| Crystal | Case | Functional | Remark | Vacuum-level shift ΔE_vac from the unmodified surface, with the slab-interior potential as reference [eV] |
|---|---|---|---|---|
| GaN(10-10) with one OH on each top Ga and one H on each top N, after 6.1 OH per nm² are replaced by Br | 0.99 nm² surface cell | HSE06//r²SCAN+rVV10 | - | 1.05 |
| hydroxylated tetragonal SrTiO3(001) (SrO termination, reconstructed) with Sr-Sr bridging OH and lattice OH, after replacing 1.7 OH per nm² with Br | 1.21 nm² surface cell | r²SCAN+rVV10 | - | 1.61 |
| originally adsorbate-free Si(111) in the (2×2) adatom/rest-atom reconstruction, with 10.4 Br nm⁻² added by adsorption | 1.53 nm² surface cell | RPBE//r²SCAN+rVV10 | a rebuilt layer, which a real surface needn't reach; r2SCAN+rVV10 missed its lab check on level shifts | 0.71 |
| O/Cl:Ge(100)-(2×1) (one Cl on every dimer atom, 1.6 O nm⁻²) | 1.28 nm² surface cell | rev-vdW-DF2//r²SCAN+rVV10 | a rebuilt layer, which a real surface needn't reach; r2SCAN+rVV10 missed its lab check on level shifts | 0.12 |
| 4H-SiC(000-1), with one H on each top C atom, after replacing 12.2 H per nm² by I | 0.98 nm² cell | rev-vdW-DF2//r²SCAN+rVV10 | a rebuilt layer, which a real surface needn't reach; on the hexagonally stacked one of this polytype's two terraces; r2SCAN+rVV10 missed its lab check on level shifts | 1.78 |
| a rearranged form of amorphous Al2O3 with OH, after replacing 0.9 OH per nm² by Br | 1.11 nm² cell | r²SCAN+rVV10 | a rebuilt layer, which a real surface needn't reach; one patch of a glass that a learned potential made | 0.71 |